First-principles data

Within HSE06, La incorporated on the Hf sublattice (LaHf) in hafnon (HfSiO₄) (charge 0, spin 1/2, about C1 symmetry, nucleus: Si with 4 O at 1.59 to 1.65 Å, 1.65 Å from the atom with the most spin) (remark: the defect's images may have set the spin's place; the isotropic part lacks core polarization) is found to have a smallest-magnitude principal value of the ²⁹Si hyperfine tensor of 23.2 MHz, a ²⁹Si principal hyperfine coupling constant (intermediate in magnitude) of 25.6 MHz and a largest-magnitude principal value of the ²⁹Si hyperfine tensor of 26.4 MHz.

Within B2GP-PLYP-D3(BJ)//ωB97X-D3(BJ), gaseous NiH(dmamp) (name: (1-dimethylamino-2-methyl-2-propoxo)hydridonickel) (remark: not checked against measurements; an electronic state is unsure) is found to have a vertical electron detachment energy of the anion of 1.56 eV.

Within RPBE on rescaled r²SCAN geometries, a free-standing 1.09 nm thick (112) film of NbP [I41md] (10 atomic layers, unlike faces with the top one Nb-terminated, with 3.4 F atoms/nm² adsorbed in an ordered layer on the top face, 300 K, current along [1-10]) (remark: not checked against measurements; functionals differ widely on its moments) is found to have a ballistic electrical conductance per unit width with a rigid -0.2 eV shift of the Fermi level of 1.71 G₀/nm, a ballistic electrical conductance per unit width with a rigid -0.1 eV shift of the Fermi level of 2.01 G₀/nm, a ballistic electrical conductance per unit width with a rigid +0.1 eV shift of the Fermi level of 3.31 G₀/nm and a ballistic electrical conductance per unit width with a rigid +0.2 eV shift of the Fermi level of 3.94 G₀/nm.

H₂O₂ + Sc(OH)₂(OScF(OH)(H₂O))(H₂O) = ScF(OH)(OOH)(H₂O) + Sc(OH)₃(H₂O) (aqueous, left to right) (undissociated molecules at 1 mol/L in pure water, no explicit solvent) was studied in ωB97M-V/C-PCM//B3LYP-D4 (remark: checked against only a few measurements), where its G(products) − G(reactants) at 25 °C equals 26.1 kJ mol⁻¹.